Calculated properties

[LDA] CaInSnH (space group P3m1): lowest optical phonon at the zone centre (negative if imaginary) = 106.9 cm⁻¹
[rev-vdW-DF2] Cu2AuIn (space group P4/mmm): lowest optical phonon at the zone centre (negative if imaginary) = 49.23 cm⁻¹